First-principles data

Calculations on a substitutional cobalt impurity at the hafnium site in HfZrO4 in Pc (polar orthorhombic phase, Hf and Zr in alternate (001) planes, charge -2, spin 3/2, about C1 symmetry, nucleus: Zr with 7 O at 1.98 to 2.29 Å, 3.6 Å from the atom with the most spin) with DD-PBE0 on HSE06 geometries (remark: hardly checked against measurements for such a metal; the isotropic part lacks core polarization) yield a Zr-91 spin-dipolar hyperfine constant A_dip (A∥ = A_iso + 2A_dip) of 0.19 MHz.
With hybrid DFT (HSE06), we obtain for the complex formed by a substitutional niobium impurity at the zirconium site and a substitutional gallium impurity at the zirconium site in monoclinic ZrO2 (charge -1, spin 1/2, about C1 symmetry, nucleus: Zr with 7 O at 2.06 to 2.27 Å, 3.43 Å from the atom with the most spin) (remark: hardly checked against measurements for such a metal; the isotropic part lacks core polarization) a Zr-91 spin-dipolar hyperfine constant A_dip (A∥ = A_iso + 2A_dip) of 0.59 MHz.